Simulation summary

gaseous HfI3 by ωB97X-D3(BJ) → permanent dipole moment 0.01 D
pair of neutral K and Y atoms in vacuum, lowest-energy state found, zero impact parameter, as a function of c.m. collision energy by scalar-relativistic CCSD(T) (remark: not checked against measurements) → apsis of the collision at 1 eV 2.561 Å, apsis of the collision at 3 eV 2.169 Å, apsis of the collision at 10 eV 1.779 Å, apsis of the collision at 30 eV 1.438 Å, apsis of the collision at 100 eV 1.091 Å, apsis of the collision at 300 eV 0.817 Å
AlN:Zn,Zr (8.33 and 8.33 cat%, respectively), layered hexagonal structure with the layers fixed flat, fully relaxed Al₄₀Zn₄Zr₄N₄₈ supercell, one special quasi-random structure by r²SCAN+rVV10 (remark: the same calculation in HSE06 missed its lab check) → computed band gap (counting any defect levels) 2.40 eV
4H-SiC (P6₃mc, No. 186), Ba_C center, at the 2b Wyckoff position with 4 Si nearest neighbours, average distance 1.88 Å by DD-RSH-CAM (remark: a charge may not be stable) → photoluminescence linewidth at 300 K for recombination of a valence-band hole with the defect in charge state +1 0.30 eV
(101)-oriented alpha-cristobalite SiO₂ with 4.9 Q3 Si-OH surface sites per nm², band of the Hf-O stretch of OH bonded to Hf (mixed with the Hf-O stretch of O bonded to two Hf; skeletal bend at Hf bonded to five O; one mode per cell) at the reacting site after the step Hf-O-H* + HfCl4 → Hf-O-HfCl3* + HCl (earlier: HfCl4 binds at O-H and loses Cl as HCl, then H2O replaces the grafted group's Cl with OH, releasing HCl (three times)), supercell cross-section 1.6 nm² by DFT (PBEsol) (remark: the product may have lower forms) → average length of the bonds undergoing the stretching vibration 1.961 Å
gas-phase reaction SiF4 + NH3 → SiF3(NH2) + HF by ωB97M-V//PBE0-D3(BJ) → enthalpy of reaction at 298 K 63.4 kJ mol⁻¹, Gibbs free energy change of the reaction at 298 K and 1 bar 57 kJ mol⁻¹, Gibbs free energy change of the reaction at 500 K and 1 bar 52 kJ mol⁻¹, Gibbs free energy change of the reaction at 700 K and 1 bar 46 kJ mol⁻¹
TiN(001)–amorphous HfO₂–TiN(001) junction with O added at an areal density of 5.2 nm⁻², N atom (bonded to 5 Ti at 2.06 to 2.15 Å; 3.1 Å from the defect's centre; in the electrode's outer plane) at F on O's site (1.9 Å into the amorphous HfO2 from the electrode's outer plane) in a stack by PBEsol ΔSCF on r²SCAN geometries (remark: atoms' shifts narrowly missed their lab check; one small model of the interface; the stack has a lower, rebuilt form) → E_B(N 1s, with defect) − E_B(N 1s, same atom without defect) 0.12 eV, N 1s core-level shift in the initial-state approximation, with respect to the same atom in the absence of the defect 0.12 eV, N 1s ΔBE, final-state part (with defect minus without, same atom) 0.00 eV
the first intermediate in the aqueous cleavage of the Si-Si bond of Si(OSiH3)2(SiH3)-SiH3 (a cluster model of silicon under its native oxide) by F⁻, 3 further explicit waters, etchant at 1 mol/L, associative path; at this point: adduct by ωB97M-V/SMD//B3LYP-D4 → WBI(Si–Si_leaving) 0.91, IAO net charge q(Si) of the central atom 1.10 e, intrinsic atomic orbital (IAO) charge of the departing silicon 0.31 e, Wiberg bond index of the newly formed Si–F bond 0.36
the transition state of the gas-phase protolysis ZrCl4 + CH3OH → Zr(CH3O)Cl3 + HCl, singlet path by ωB97X-D3(BJ) → length of the forming H–Cl bond 1.42 Å, forming-bond H-Cl Mayer BO 0.69
amorphous gallium-zinc oxide (5:1 Ga:Zn), O atom (neighbours Ga at 1.82 Å (which has 5 O), Ga at 1.85 Å (4 O), Zn at 2.14 Å (4 O); 1.62 Å from the defect) at an O vacancy holding one H (charge 0; as H on metal; the missing O was bonded to 2 Ga and 2 Zn; nearest metals Zn at 1.8 Å, Ga at 1.9 Å, Zn at 2.2 Å, Ga at 2.3 Å and Ga at 3.2 Å) by HSE06 on r²SCAN geometries (remark: a learned potential made the glass; this form is never the stable one in HSE06) → local s spin magnetization inside the PAW sphere 0.005 electrons, on-site p spin magnetisation within the PAW radius 0.101 electrons
B- and P-doped silica glass with B:P:Si = 3:2:14 (simulated as Si₂₈B₆P₄O₇₅), reaction B-O + HF → B-F + H-O of one molecule with one B-O bond, at one B–O–Si linkage of 134° chosen for a low-energy product, scissile bond 1.35 Å, 3 O around the attacked B, 1 B and 1 Si around the leaving O by transition-state theory on r²SCAN+rVV10 (remark: not checked against measurements; the glass is a bond-switching model; may be several orders of magnitude too high; the attacked bond doesn't fully break; no tunnelling or back reaction) → base-10 logarithm of the unimolecular rate constant in s⁻¹ for reaction of the pre-reactive complex at 25 °C -5.7, common logarithm of the rate per bond in s⁻¹ at sorption equilibrium with 1 bar of gas at 25 °C -5.8
clean (110) surface of RuAl, surface Al atom (bonded to 6 Ru and 3 Al, and to 2 Si of the adsorbate; level with the adsorbate-free surface's top heavy atom) beside reacted trisilylamine (split into H4NSi3 (on Al and Ru) and 5 × H (on Ru)), surface coverage 1.00 nm⁻² by RPBE ΔSCF on r²SCAN+rVV10 geometries (remark: its lab check passed, but had no case like this; other products may be lower) → Al 2p3/2 binding energy shift relative to the substrate peak 0.55 eV